## Al1 Co1 [P3m1, #156]
HSE03 results
net spin moment: 0.84 μ_B/atom